DFT results

## gaseous RuI3, name: ruthenium triiodide
ωB97M-V without VV10//ωB97X-D3(BJ) results
remark: not checked against measurements
mean static electronic polarizability: 23.9 Å³

## amorphous SiO2 film on a β-Ga2O3(010) substrate, Si atom (bonded to 4 O at 1.57 to 1.65 Å; 0.5 Å into the amorphous SiO2 from the interface) in a stack
HSE results
remark: one small model of the interface
intrinsic-atomic-orbital (IAO) charge of Si (ground state): 1.84 e

## bare W(110), reaction Hf(NEtMe)4 → C12H31HfN4* + H* (by C-H scission; Hf(NEtMe)4 = tetrakis(ethylmethylamido)hafnium) at a full inhibitor layer of aniline (bound by aniline → C6H6N* + ½ H2; 2.0 per nm²), less one molecule per cell,, 1.48 nm² cell
optB88-vdW//r2SCAN+rVV10 results
remark: not checked against measurements; an unconfirmed saddle
transition-state energy (relative to the separated reactants): -1.26 eV
activation barrier (from the adsorbed state): 0.35 eV
shift of the transition-state energy by the inhibitor (inhibited less uninhibited surface, each at its best site): 1.46 eV

## first transition state in the aqueous cleavage of the Si-F bond of Si(OH)3-F by water (helped by HF), 3 further explicit waters, etchant at 1 mol/L, associative path; at this point: Si-O forms and 3 H transfers
B3LYP-D4/C-PCM results
Si-F distance (bond to the leaving group): 1.667 Å
magnitude of the imaginary frequency: 562 cm-1
Si-O distance (forming bond): 1.962 Å
angle between the forming bond and the bond to the leaving group: 178 degrees

## a-SiO2 with a surface fluorine concentration of 4.1 at./nm², etch step (*O)2SiF2 + HF(g) + NH3(g) → (*O)SiF3 + *OH + NH3(g) (HF breaking the Si-O back bond, with NH3 as the proton's relay), attack on the 1.61 Å bond of the Si with pre-reaction bonds to F (1.56, 1.58 Å) and O (1.60, 1.61 Å), in a cell of 1.45 nm²
RPBE//r2SCAN+rVV10 results
remark: r2SCAN+rVV10 missed its lab check on barriers; a barrierless path may exist; a higher saddle may lie on the way; one patch of a glass that a learned potential made; one site of one small amorphous model; the saddle covers only a later part of the step; the surface is metastable, as it has a lower form
transition-state energy (relative to the separated reactants): -0.29 eV

## clean Mo(110) single-crystal surface, ordered monolayer of the sulfonic acid C12H26O3S (R-SO3H → RSO3* + ½ H2, R = dodecyl), 4.09 molecules/nm², 2 per cell
BEEF-vdW on rev-vdW-DF2 geometries results
remark: not checked against measurements
reaction energy per molecule (from the uncoated surface and the gas, negative if favourable): -2.93 eV
work function of the uncoated surface: 4.80 eV

## P + As system (two neutral atoms in free space), lowest-energy state found, with respect to the isolated atoms
scalar-relativistic ωB97M-V results
remark: not checked against measurements
interaction energy (1.8 Å apart): -3.660 eV
interaction energy (2 Å apart): -4.290 eV

## the gas-phase dissociative ionization e⁻ + PdOBr → PdO⁺ + Br + 2 e⁻
CCSD(T)//ωB97X-D3(BJ) results
remark: not checked against measurements
thermochemical threshold energy at 0 K: 11.42 eV

## gas-phase reaction Sn(OtBu)4 + NH3 → Sn(NH2)(OtBu)3 + tBuOH
PBE0-D3(BJ) results
remark: not checked against measurements; the saddle lies below the separated products; the barrier from the reactants' complex may be much higher
activation enthalpy at 298 K (one step, from separated reactants): 23.3 kJ/mol
activation entropy at 298 K and 1 bar (one step, from separated reactants): -160 J/(mol K)

## MoOCl4/MoSi2(110) (tetragonal phase, Mo/Si-terminated)
optB88-vdW//rev-vdW-DF2 results
remark: the same calculation in rev-vdW-DF2 missed its lab check
adsorption energy (negative if bound): -4.93 eV
formation energy (against Mo(s), HCl(g), H2O(g) and H2(g)): -6.09 eV

## Ru in P63/mmc, interstitial Br, most stable site, Br next to 4 Ru, Br taken from HBr with release of H2
RPBE on rescaled r2SCAN geometries results
remark: not checked against measurements; the small cell strains the interstitial, raising its energy
solution energy (without zero-point energy): 9.79 eV
solution energy (with zero-point energy from r2SCAN): 9.82 eV

## monoclinic hafnium dioxide in P2_1/c, (Sr(Hf) + H(i)) complex, charge -1, C1 symmetry, local vibrational mode: the 2nd highest of 2, a bend or wag of H across its bond to O
PBEsol at r2SCAN's lattice results
harmonic wavenumber: 854 cm-1

## Si0.5Ge0.5(100)-(2×1), with one H on each dimer atom, C atom (in C12H15Ru; bonded to 2 H and 2 C; one of 2 alike) of reacted (benzene)(1,3-cyclohexadiene)ruthenium (turned into C12H15Ru (with H from the slab, on Si)), coverage 0.82 per nm²
r2SCAN+rVV10 results
remark: one random arrangement of the alloy; other products may be lower
shortest bond length C-H: 1.09 Å
longest bond length C-H: 1.10 Å
shortest bond length C-C: 1.51 Å
longest bond length C-C: 1.54 Å
height above the adsorbate-free surface's top heavy atom: 3.4 Å

## H at an interstitial site in low-density amorphous InGaZnO4, ρ = 5.24 g cm⁻³, charge +1, hydroxyl O bonded to Zn at 2.12 Å and In at 2.25 and 2.40 Å, next O at 2.13 Å from H
r²SCAN results
remark: a learned potential made the glass; this method's wavenumbers just missed their lab check
harmonic O-H stretch wavenumber: 3645 cm-1
O-H bond length: 0.970 Å
Bader charge of H: 0.59 e

## wurtzite AlN in P63mc, Ga on Al's site next to O on N's site, in its lowest form at each charge
DD-r2SCAN results
remark: not checked against measurements
transition level above valence band (+1/-1): 5.17 eV
pressure coefficient of the transition level's height above the valence band (+1/-1): 17 meV/GPa
pressure coefficient of the transition level's depth below the conduction band (+1/-1): 27 meV/GPa

## an adatom of P on free-standing monolayer 2H-WS2
rev-vdW-DF2 results
remark: the same atoms are lower as another defect; such values missed their lab check
transition level above valence band (+1/0): 0.13 eV
transition level below conduction band (+1/0): 1.74 eV
transition level relative to the vacuum level (+1/0): -5.80 eV
transition level above valence band (0/-1): 1.53 eV
transition level below conduction band (0/-1): 0.34 eV
transition level relative to the vacuum level (0/-1): -4.40 eV

## an interstitial H2 molecule in amorphous In-Ga-Zn oxide (In:Ga:Zn = 5:1:6)
HSE06 (relaxed in HSE06) results
remark: a learned potential made the glass; not checked against measurements
standard deviation over sites beside voids of the lowest single-hop barrier (charge 0, from H2 to one H on metal and a hydroxyl): 0.24 eV
standard deviation over sites beside voids of the lowest single-hop barrier (charge 0, H2 moves to another place): 0.33 eV

## gas-phase reaction AlCl → Al + Cl
a collision-limit estimate on ωB97M-V//PBE0-D3(BJ) with Lindemann falloff results
remark: not checked against measurements
log10 of an upper bound on the rate constant in s⁻¹ (300 °C, in 100 Pa of N2): -39.8

## SiH2CH3* on the Ni-terminated δ-Ni2Si(100) surface (axes b < a < c)
rev-vdW-DF2 results
shortest bond from adsorbate Si to surface Ni: 2.26 Å
shortest bond from adsorbate H to surface Ni: 1.62 Å
C-H bond length within the adsorbate: 1.10 Å
C-Si bond length within the adsorbate: 1.88 Å
Si-H bond length within the adsorbate: 1.67 Å

## YNi4B in P6/mmm
GGA-PBEsol results
remark: not checked against measurements
ballistic conductance per area (across the (0001) plane): 0.649 ×10¹⁵ S/m²
ballistic conductance per area (across the (10-10) plane): 0.346 ×10¹⁵ S/m²
ballistic conductance per area (across the (11-20) plane): 0.348 ×10¹⁵ S/m²
ballistic conductance per area (across the (10-11) plane): 0.493 ×10¹⁵ S/m²
ballistic conductance per area (mean over all planes): 0.488 ×10¹⁵ S/m²

## WF5(OH) + HF = WF6(H2O) (aqueous)
ωB97M-V/SMD//B3LYP-D4 with no outer waters results
remark: not checked against measurements, and ωB97M-V/SMD's mean absolute error on binding constants is 8.1 log units
log10 of the equilibrium constant at 25 °C: -4.1
standard Gibbs energy of reaction at 25 °C: 23.6 kJ/mol

## the aqueous oxidation of the Ge-Si bond of GeF3-SiH3 (a cluster model of SiGe) by H2O2, 3 further explicit waters, etchant at 1 mol/L, multistep oxidation
PBE0-D3(BJ)/SMD//B3LYP-D4 results
remark: this method missed its lab check; the change with temperature is unreliable; another path, with a much lower barrier, may be taken instead; ωB97M-V's barriers for Ge and SiGe are far above those from measured etch rates
log10 of the Eyring rate per bond in s⁻¹ (80 °C, 1 mol/L of etchant): 6.5

## the reaction Rh(CH2CHCH2)(CO)2(g) + 3 O3(g) → Rh(s) + 5/6 CH3CHCH2(g) + 5/2 CO2(g) + 3 O2(g)
r2SCAN+rVV10//rev-vdW-DF2 results
remark: this method missed its lab check, putting depositions too far uphill
electronic reaction energy: -13.03 eV
reaction free energy with each gas at 1 bar (200 °C): -14.34 eV
reaction free energy with each gas at 1 bar (300 °C): -14.63 eV
reaction free energy with each gas at 1 bar (400 °C): -14.91 eV

## solid InF3 in R-3c, etch reaction InF3(s) + C2H6(g) → InF2(C2H5)(g) + HF(g)
ωB97M-V//r2SCAN+rVV10 results
remark: only r2SCAN+rVV10 has a lab check's verdict
overall reaction energy per atom removed: 3.91 eV